DFT results

At the transition-state theory on rev-vdW-DF2//r²SCAN+rVV10 level, thiophene adsorbed on bare TiN(100) (1.16 nm² cell, gas at 10 Pa) (remark: not checked against measurements) shows a log₁₀ of the equilibrium fractional surface coverage of the undissociated molecule at 250 °C, reactions excluded of -5.5.
At the PBE0-D3(BJ) on r²SCAN+rVV10 geometries level, the reaction Si-O + NH3 → Si-NH2 + H-O of one molecule with one Si-O bond in phosphosilicate glass with one P to eight Si (modelled as Si32P4O74) (lowest found in a search over such bonds) (remark: the same calculation in r2SCAN+rVV10 missed its lab check on reaction energies; the glass is a bond-switching model) shows an overall reaction energy from the free gas molecule and guest-free glass to the product (negative if downhill) of -0.28 eV.
At the scalar-relativistic r²SCAN level, an isolated neutral Co–Pb atom pair (lowest-lying electronic state obtained) shows a HOMO eigenvalue at an interatomic distance of 0.35 Å of -3.68 eV, a HOMO eigenvalue at an interatomic distance of 0.4 Å of -3.47 eV, a HOMO eigenvalue at an interatomic distance of 0.45 Å of -3.60 eV, a HOMO eigenvalue at an interatomic distance of 0.5 Å of -3.41 eV, a HOMO eigenvalue at an interatomic distance of 0.6 Å of -3.82 eV and a HOMO eigenvalue at an interatomic distance of 0.7 Å of -4.79 eV.
At the r²SCAN level, O interstitial in amorphous In-Ga-Zn-O (In:Ga:Zn = 1:2:1) (at a site where it rests at charge 0 as a peroxide ion, with O bonded to In at 2.14 Å, In at 2.20 Å, and O bonded to Zn at 2.01 Å, Zn at 2.21 Å, In at 2.25 Å, Fermi level at the conduction band minimum, against ½O2) (remark: a learned potential made the glass; not checked against measurements, and a related check on crystals missed; one site in one model) shows an E_form, charge state 0 of 0.56 eV and an E_form, charge state -2 of -0.83 eV.
According to rev-vdW-DF2 on r²SCAN+rVV10 geometries, one Pd atom on free-standing monolayer 1H-MoS2 with one S vacancy in the upper face (remark: the same calculation in r2SCAN+rVV10 missed its lab check) has an Eb at the lowest-energy site, relative to the free atom (positive = bound) of 4.18 eV, a saddle-point energy for passing through, measured from the free-atom limit of 1.81 eV, a most favorable site energy, adatom on the perfect sheet as reference of -1.84 eV and a saddle-point energy for permeation through the sheet, relative to an adatom on the pristine sheet of 4.15 eV.
At the r²SCAN+rVV10 level, the reaction O-H* + InCl3 → O-InCl2* + HCl (first ligand exchange) on hydroxylated β-Ga2O3(010), with 5.8 terminal OH and 5.8 bridging OH per nm² (1.37 nm² cell) (remark: not checked against measurements) shows an adsorption energy prior to reaction, negative for binding of -2.37 eV, an overall reaction energy, from separated reactants to separated products of 0.08 eV and a best-site reaction energy including product desorption, from separated reactants to separated products (best of the sites found) of -1.61 eV.
According to r²SCAN-D4//ωB97X-D3(BJ), the gas-phase bond fission of SnClBr3 yielding SnClBr2 + Br (remark: not checked against measurements) has a BDE(0 K) of 2.91 eV.
At the LAK on r²SCAN geometries level, a Zn atom (bonded to 4 O; 3.88 Å from the defect) at interstitial H (charge +1; as a hydroxyl; nearest metals Zn at 2.5 Å, Zn at 2.5 Å, Zn at 2.5 Å, Zn at 2.9 Å and Ga at 2.9 Å) in gallium zinc oxide (amorphous, 1 Ga per 2 Zn) (remark: such values missed their lab check; a learned potential made the glass) shows a ⁶⁷Zn quadrupole coupling constant (C_Q) of 37.5 MHz.